## α-molybdenum(IV) telluride, gold-for-molybdenum substitution
HSE06 hybrid DFT results
remark: this charge state isn't settled
r_min(Au–Te), charge state q = +1: 2.65 Å
Au dopant offset from the lattice site at q = +1: 0.66 Å
r_min(Au–Te), charge state q = 0: 2.64 Å
Au dopant offset from the lattice site at q = 0: 0.69 Å
r_min(Au–Te), charge state q = -1: 2.64 Å
Au dopant offset from the lattice site at q = -1: 0.74 Å